Simulation summary

hafnium zirconium nitride HfZr$_{3}$N$_{4}$ (space group #12) by LDA → mean density of states in a window of roughly ±0.2 eV centred on E$_{F}$ 0.315 states/eV per atom
HfZr3Mo2Si4 (space group Amm2), -2% biaxial strain in the (001) plane by r²SCAN (remark: doubtful: the average over energy may be far from the value at the Fermi level itself, and can even change the other way) → mean density of states in a window of roughly ±0.2 eV centred on E$_{F}$ 0.313 states/eV per atom
intermetallic La$_{3}$In$_{2}$Ga (space group #164), +1.6% (11$\bar{2}$0) biaxial strain by HISS+SOC → mean density of states in a window of roughly ±0.2 eV centred on E$_{F}$ 0.348 states/eV per atom
intermetallic Rh$_{3}$PtCu$_{4}$ (space group #10) by optPBE-vdW → mean density of states in a window of roughly ±0.2 eV centred on E$_{F}$ 0.865 states/eV per atom
intermetallic SrAg$_{3}$Ga$_{2}$ (space group #191) by GGA-PBEsol → mean density of states in a window of roughly ±0.2 eV centred on E$_{F}$ 0.493 states/eV per atom
Cu3AsSe4 (space group Pm), on the lattice of Cu3AsS4 by r²SCAN → mean density of states in a window of roughly ±0.2 eV centred on E$_{F}$ 0.517 states/eV per atom
zirconium palladium silicide Zr$_{2}$PdSi$_{2}$ (space group #12) by r²SCAN → mean density of states in a window of roughly ±0.2 eV centred on E$_{F}$ 0.411 states/eV per atom
CoAsS (space group #31) by WC → mean density of states in a window of roughly ±0.2 eV centred on E$_{F}$ 0.091 states/eV per atom
CaO4 (space group P2/m) by r²SCAN+rVV10 → mean density of states in a window of roughly ±0.2 eV centred on E$_{F}$ 0.866 states/eV per atom
cobalt nickel silicide CoNi$_{2}$Si$_{4}$ (space group #166), constrained to the PtNi$_{2}$Si$_{4}$ lattice by GGA-PBEsol → mean density of states in a window of roughly ±0.2 eV centred on E$_{F}$ 0.426 states/eV per atom, Voigt–Reuss–Hill shear modulus 61.68 GPa, modulus of elasticity (Hill average) 159.5 GPa, elastic tensor component C$_{11}$ 194.6 GPa, elastic tensor component C$_{12}$ 120.8 GPa, elastic tensor component C$_{13}$ 63.53 GPa
Zr3TiAs4 (space group P3m1) by r²SCAN → mean density of states in a window of roughly ±0.2 eV centred on E$_{F}$ 0.359 states/eV per atom, Voigt–Reuss–Hill shear modulus 72.96 GPa, modulus of elasticity (Hill average) 183.3 GPa, elastic tensor component C$_{11}$ 189.1 GPa, elastic tensor component C$_{12}$ 82.95 GPa, elastic tensor component C$_{13}$ 93.18 GPa
zinc lead telluride ZnPbTe$_{2}$ (space group #123) by LDA → mean density of states in a window of roughly ±0.2 eV centred on E$_{F}$ 0.312 states/eV per atom, average Fermi velocity 5.525 10⁵ m/s
palladium platinum silicide PdPtSi$_{2}$ (space group #26) by HISS → mean density of states in a window of roughly ±0.2 eV centred on E$_{F}$ 0.216 states/eV per atom
calcium copper iron germanide CaCuFeGe$_{2}$ (space group #119), +2.4% (001) biaxial strain by optB88-vdW (remark: not the ground state) → mean density of states in a window of roughly ±0.2 eV centred on E$_{F}$ 0.669 states/eV per atom, DOS spin polarization near E$_{F}$ -29.72 %, highest spin moment of any atom 2.010 μ_B
Zr$_{3}$NiGe$_{2}$Si$_{2}$ (space group #25), under an applied pressure of 15 GPa by r²SCAN → mean density of states in a window of roughly ±0.2 eV centred on E$_{F}$ 0.341 states/eV per atom
intermetallic FeCuGa$_{2}$ (space group #123) by r²SCAN (remark: doubtful: it relaxed to a cell whose proportions differ from the given one's by over 8%) → mean density of states in a window of roughly ±0.2 eV centred on E$_{F}$ 0.348 states/eV per atom, average Fermi velocity 6.059 10⁵ m/s, DOS spin polarization near E$_{F}$ -19.70 %, highest spin moment of any atom 2.458 μ_B
intermetallic Co$_{4}$Ag (space group #166) by GGA-PBEsol → mean density of states in a window of roughly ±0.2 eV centred on E$_{F}$ 0.911 states/eV per atom, DOS spin polarization near E$_{F}$ -66.62 %, highest spin moment of any atom 1.728 μ_B
Ti2Fe2Rh2InAl (space group P-4m2) by GGA-PBEsol → mean density of states in a window of roughly ±0.2 eV centred on E$_{F}$ 0.183 states/eV per atom, Voigt–Reuss–Hill shear modulus 105.7 GPa, modulus of elasticity (Hill average) 270.6 GPa, elastic tensor component C$_{11}$ 344.1 GPa, elastic tensor component C$_{12}$ 126.8 GPa, elastic tensor component C$_{13}$ 143.0 GPa
intermetallic NbRu$_{5}$Al$_{4}$ (space group #123), under an applied pressure of 1.5 GPa by GGA-PBEsol → mean density of states in a window of roughly ±0.2 eV centred on E$_{F}$ 0.617 states/eV per atom
Sn$_{3}$Se$_{4}$Te$_{2}$ (space group #156), under an applied pressure of 3 GPa by MS1 → mean density of states in a window of roughly ±0.2 eV centred on E$_{F}$ 0.414 states/eV per atom
ε-W$_{2}$C by LAK → mean density of states in a window of roughly ±0.2 eV centred on E$_{F}$ 0.529 states/eV per atom
CuInSn (space group P4mm), at 4 GPa by GGA-PBEsol → mean density of states in a window of roughly ±0.2 eV centred on E$_{F}$ 0.395 states/eV per atom
SrMgPt4Sn2 (space group R-3m) by v2-sregTM → mean density of states in a window of roughly ±0.2 eV centred on E$_{F}$ 0.353 states/eV per atom
Ba3Sb2Si2 (space group Immm) by GGA-PBEsol → mean density of states in a window of roughly ±0.2 eV centred on E$_{F}$ 0.668 states/eV per atom